Simulation summary

trigonal LiTlTcCl<sub>6</sub> in #163
functional: r²SCAN+rVV10
formation energy from the elements: -1.34 eV atom⁻¹

Na2LiInP2 in Ibam
functional: r2SCAN meta-GGA
formation energy from the elements: -0.59 eV atom⁻¹

Ag4S2F in Cmcm
functional: r2SCAN meta-GGA
formation energy from the elements: -0.40 eV atom⁻¹

InGa2Te4 in P-42m
functional: r²SCAN+rVV10
formation energy from the elements: -0.30 eV atom⁻¹

orthorhombic Sr<sub>2</sub>MgPd<sub>2</sub> in #43
functional: r2SCAN meta-GGA
formation energy from the elements: -0.56 eV atom⁻¹

monoclinic Zr<sub>6</sub>Sb<sub>2</sub>N in #12
functional: r2SCAN meta-GGA
formation energy from the elements: -0.91 eV atom⁻¹

RbHg2GaF8 in P-1
functional: r2SCAN meta-GGA
formation energy from the elements: -2.26 eV atom⁻¹

hexagonal HfTiAl in #194
functional: r2SCAN meta-GGA
formation energy from the elements: -0.34 eV atom⁻¹

orthorhombic BaMg<sub>2</sub>As<sub>2</sub> in #70
functional: r²SCAN+rVV10
formation energy from the elements: -1.09 eV atom⁻¹

Pd2AuAl2 in P4/mbm
functional: r2SCAN meta-GGA
formation energy from the elements: -0.67 eV atom⁻¹

Fe2Ni5Al in I4/mmm
functional: r2SCAN meta-GGA
formation energy from the elements: -0.24 eV atom⁻¹

orthorhombic RbLaZnS<sub>3</sub> in #63
functional: r²SCAN+rVV10
formation energy from the elements: -1.76 eV atom⁻¹